First-principles data

formula, symmetry, theory, remark, ΔH_f [eV per atom]
HfZr2Ga3Al6, Fmmm, LDA, doubtful: it includes the strain energy of another functional's geometry, -0.50
Ir2CoNi, I-4m2, HSE06, "doubtful: a missing or small moment may come from starting with too little spin, or none", 0.28